MoSSe, 2D form by PBEsol => ionization energy 5.60 eV